Simulation summary

According to r²SCAN, the aluminum–silicon complex (AlGa–SiGa) in GaN (charge +1) (remark: such values missed their lab check) has an initial-state shift in N 1s core-electron binding energy (ΔCEBE) from its perfect-crystal value, for a single atom 1.0 Å from the defect center of 0.62 eV, an initial-state shift in N 1s core-electron binding energy (ΔCEBE) from its perfect-crystal value, for a single atom 2.0 Å from the defect center of 0.75 eV, a N 1s core-electron binding energy shift ΔCEBE referenced to defect-free bulk (initial-state model, mean of 2 atoms at a distance of 2.5 Å from the defect centre) of 0.15 eV, a N 1s core-electron binding energy shift ΔCEBE referenced to defect-free bulk (initial-state model, mean of 2 atoms at a distance of 2.9 Å from the defect centre) of 0.78 eV and an initial-state shift in N 1s core-electron binding energy (ΔCEBE) from its perfect-crystal value, for a single atom 3.3 Å from the defect center of 0.17 eV.